Simulation summary

Task: estimate the DFT (r2SCAN) result for Cu3AgO4 (Fmmm).
Answer: mass per unit volume 6.443 g/cm^3, average nearest-neighbor distance ⟨dNN⟩ 1.945 Å, unit-cell parameter a 5.701 Å, b 6.384 Å, cell length c 10.27 Å and average distance from Ag to its 4 nearest neighbors 2.223 Å